Ti2Pt2S3Se5 (space group Pm), +1.5% uniaxial strain along [001] by rVV10 => longest S–neighbour distance in the first coordination sphere 2.452 Å, mean transverse normal strain -0.209 %
CoBi2O6 (space group P-31m), +2.4% uniaxial strain along [0001], other dimensions held by r2SCAN => E_strain 3.073 meV/atom